Formula & System & Method & Remark & ΔE vs. wurtzite (B4) [meV per formula unit] \\
\hline
zinc blende AlN with Hf on 2.08% of the cation sites and C on 2.08% of the anion sites & stress-free, one quasi-random Al47HfCN47 cell & HSE06 on r2SCAN+rVV10 geometries & not checked against measurements & 60.9 \\
NaCl-type Zn0.67Mg0.33O with Ca substituting 16.7% of the cations & stress-free, Zn24Mg16Ca8O48 SQS supercell, one configuration & r2SCAN+rVV10 & this method missed its lab check & -42.5 \\
GaN in the NaCl (B1) structure containing 25% zinc and 8.33% tungsten on the metal sites & stress-free, Ga32Zn12W4N48 SQS supercell, one configuration & r2SCAN+rVV10 & this method missed its lab check & 608.9 \\
GaN in the flat-layer P6_3/mmc-type hexagonal structure (planarity imposed), with Mg on 4.17% and Sn on 4.17% of cation sites & stress-free, Ga44Mg2Sn2N48 SQS supercell, one configuration & HSE06 on r2SCAN+rVV10 geometries & not checked against measurements & 452.1 \\
GaN in the NaCl (B1) structure containing 12.5% lithium and 12.5% phosphorus on the metal sites & stress-free, Ga36Li6P6N48 SQS supercell, one configuration & LDA & the same calculation in r2SCAN+rVV10 missed its lab check & 546.1 \\
h-BN-like AlN with 8.33% Sb substitution on the cation sublattice, layers constrained to be planar & stress-free, Al44Sb4N48 SQS supercell, one configuration & HSE06 on r2SCAN+rVV10 geometries & not checked against measurements & 293.9 \\
vacancy-compensated La-doped zinc-blende ZnO (La on 12.5% and vacancies on 6.25% of cation sites) & stress-free, Zn39La6O48 SQS supercell, one configuration & LDA & not checked against measurements & 17.2 \\
graphitic-like hexagonal AlN (planarity enforced) with all-Y cation columns along c making up 16.7% of the cation sites & fully relaxed Al40Y8N48 supercell & LDA & not checked against measurements & 257.7 \\
B3-type AlN with cation-site occupancies of 8.33% Sr and 8.33% Ge & stress-free, Al40Sr4Ge4N48 SQS supercell, one configuration & r2SCAN & not checked against measurements & 27.4 \\
zinc blende ZnS & σ = 0 & r2SCAN & not checked against measurements & -5.3 \\
AlN in the flat-layer P6_3/mmc-type hexagonal structure (planarity imposed), with Ga on 8.33% and Lu on 8.33% of cation sites & stress-free, Al40Ga4Lu4N48 SQS supercell, one configuration & HSE06 on r2SCAN+rVV10 geometries & not checked against measurements & 234.1 \\
AlN in the NaCl (B1) structure containing 4.17% beryllium and 4.17% tin on the metal sites & stress-free, Al44Be2Sn2N48 SQS supercell, one configuration & HSE06 on r2SCAN+rVV10 geometries & the same calculation in r2SCAN+rVV10 missed its lab check & 346.6 \\
B3-type GaN with cation-site occupancies of 8.33% Sr and 8.33% Si & stress-free, Ga40Sr4Si4N48 SQS supercell, one configuration & HSE06 on r2SCAN+rVV10 geometries & not checked against measurements & -0.3 \\
AlN in the flat-layer P6_3/mmc-type hexagonal structure (planarity imposed), with Li on 8.33% and Hf on 16.7% of cation sites & stress-free, Al36Hf8Li4N48 SQS supercell, one configuration & r2SCAN+rVV10 & not checked against measurements & 99.3 \\
AlN in the NaCl (B1) structure containing 8.33% strontium and 8.33% hafnium on the metal sites & stress-free, Al40Sr4Hf4N48 SQS supercell, one configuration & PBEsol & the same calculation in r2SCAN+rVV10 missed its lab check & 284.6 \\
rock salt AlN with Zn on 25% of the cation sites and Ge on 25% of the cation sites & stress-free, one quasi-random Al24Zn12Ge12N48 cell & LDA & the same calculation in r2SCAN+rVV10 missed its lab check & 483.3 \\
layered hexagonal (held flat) GaN with Li on 12.5% of the cation sites and Ti on 25% of the cation sites & stress-free, one quasi-random Ga30Ti12Li6N48 cell & HSE06 on r2SCAN+rVV10 geometries & not checked against measurements & 180.3 \\
GaN in the flat-layer P6_3/mmc-type hexagonal structure (planarity imposed), with Be on 8.33% and Zr on 8.33% of cation sites & stress-free, Ga40Be4Zr4N48 SQS supercell, one configuration & HSE06 on r2SCAN+rVV10 geometries & not checked against measurements & 360.1 \\
Hf/C co-doped Al0.75Sc0.25N (4.17% Hf on metal sites, 4.17% C on anion sites) constrained to the flat-layered hexagonal geometry & stress-free, Al34Sc12Hf2C2N46 SQS supercell, one configuration & r2SCAN+rVV10 & not checked against measurements & 103.0 \\
vacancy-compensated Sc-doped zinc-blende ZnO (Sc on 8.33% and vacancies on 4.17% of cation sites) & stress-free, Zn42Sc4O48 SQS supercell, one configuration & r2SCAN & not checked against measurements & 14.8 \\
Ti/C co-doped Al0.75Sc0.25N (8.33% Ti on metal sites, 8.33% C on anion sites) constrained to the flat-layered hexagonal geometry & stress-free, Al32Sc12Ti4C4N44 SQS supercell, one configuration & r2SCAN & not checked against measurements & 97.6 \\
B3-type Al0.67Sc0.33N with cation-site occupancies of 2.08% Zn and 2.08% Si & stress-free, Al30Sc16SiZnN48 SQS supercell, one configuration & HSE06 on r2SCAN+rVV10 geometries & not checked against measurements & 103.7 \\
rock salt AlN with Li on 12.5% of the cation sites and P on 12.5% of the cation sites & stress-free, one quasi-random Al36Li6P6N48 cell & r2SCAN+rVV10 & this method missed its lab check & 206.4 \\
layered hexagonal (held flat) AlN with Mg on 12.5% of the cation sites and Zr on 12.5% of the cation sites, with the dopants filling whole columns along c & stress-free, Al36Mg6Zr6N48 cell & PBEsol & not checked against measurements & 119.9 \\